When SrAs2S4 (#1) is calculated with r2SCAN, the bulk modulus B_0 is 22 GPa.